DFT results

Compound  System  Theory  Outward normal displacement of H at t = 2.11 fs [angstrom]  Outward normal displacement of H at t = 4.92 fs [angstrom]  Outward normal displacement of H at t = 9.26 fs [angstrom]  Outward normal displacement of H at t = 14.45 fs [angstrom]
Si(111):H (one H per top Si atom) plus 10.4 nm⁻² of extra H  recoil ejection of H from the surface, 3.809 eV H recoil perpendicular to and away from the surface, outermost site, 1 H–Si surface bond, cell area 1.15 nm², 0 K, one run  r²SCAN molecular dynamics  0.53  1.05  1.57  2.01